First-principles data

[DFT-HSE06] an N vacancy near the interface of SiO2 on Si3N4, 3.6 Å into the amorphous Si3N4 from interface 2, at a site bonded to 3 Si (remark: one site in one model): net spin magnetic moment in charge state +1 = 0.00 μ_B, shortest Si-Si distance across the vacancy in charge state +1 = 3.25 Å
[binary-encounter-Bethe (BEB) theory on Hartree-Fock orbitals with an ωB97M-V threshold] gaseous Mn(CO)4, name: tetracarbonylmanganese (remark: not checked against measurements; its ionization threshold is unsure; Hartree-Fock's electronic state may differ from DFT's; a ground state's spin is unsure): electron-impact TICS at 50 eV = 11.1 Å², electron-impact TICS at 70 eV = 12.6 Å², electron-impact TICS at 100 eV = 13.0 Å², electron-impact TICS at 200 eV = 11.5 Å², electron-impact TICS at 500 eV = 7.33 Å², electron-impact TICS at 1000 eV = 4.62 Å²